DFT results

SCAN gives a (001) slab of scheelite-type NaO4I (I41/a) (5.9 Å film) (remark: doubtful: it includes the strain energy of another functional's geometry) a surface formation energy of 0.3 J/m². DFT (PBEsol) predicts that a (11-20) slab of sudburyite (PdSb) (6.1 Å film) has a surface formation energy of 1.0 J/m². MACE-MPA-0 (machine-learned potential) gives the (110) surface of NbTaC2 (P4/mmm) (8.9 Å film) a surface formation energy of 1.7 J/m². r2SCAN meta-GGA predicts that a (100) slab of TiVO4 (P-421m) (6.8 Å film) (remark: doubtful: it includes the strain energy of another functional's geometry) has a surface formation energy of 0.9 J/m². DFT (PBEsol) predicts that the (110) surface of Hf2CN (P4/mmm) (6.8 Å film) has a surface formation energy of 1.8 J/m². r2SCAN+D3(BJ) gives a (11-20) slab of AgCu2Sn (P-6m2) (8.1 Å film) (remark: doubtful: it includes the strain energy of another functional's geometry) a surface formation energy of 1.1 J/m². MEAM (force field) gives a (111) slab of L12 TiCo3 (Pm-3m) (8.2 Å film) a surface formation energy of 2.3 J/m². PET-OMat-S (machine-learned potential) predicts that the (100) surface of TiCd (P4/nmm) (5.7 Å film) has a surface formation energy of 1.2 J/m². MACE-MPA-0 (machine-learned potential) predicts that a (0001) slab of MnFe2Ni9 (P-3m1) (12.1 Å film) has a surface formation energy of 2.5 J/m². DFT (PBEsol) gives a (10-10) slab of BaTaS3 (P63/mmc) (6.0 Å film) (remark: doubtful: it includes the strain energy of another functional's geometry) a surface formation energy of 0.4 J/m². r2SCAN meta-GGA gives the (11-20) surface of CoAg (P-6m2) (5.3 Å film) (remark: doubtful: it includes the strain energy of another functional's geometry) a surface formation energy of 1.4 J/m². SevenNet-0 (machine-learned potential) predicts that a (11-20) slab of NiAs2O6 (P-31m) (4.9 Å film) has a surface formation energy of 0.9 J/m². SevenNet-l3i5 (machine-learned potential) gives a (111) slab of L12 AuCu3 (4.3 Å film) a surface formation energy of 1.1 J/m². DFT (PBE) gives a (100) slab of WTiO4 (I-4m2) (7.9 Å film) a surface formation energy of 0.8 J/m². optB88-vdW predicts that the (010) surface of HfMoAs4 (Cm) (8.4 Å film) (remark: doubtful: it includes the strain energy of another functional's geometry) has a surface formation energy of 1.6 J/m². PET-OMat-S (machine-learned potential) predicts that a (001) slab of B1 NbC (4.4 Å film) has a surface formation energy of 1.4 J/m². Measurements on NbC (Fm-3m) find a mean surface energy of 2.35 J/m².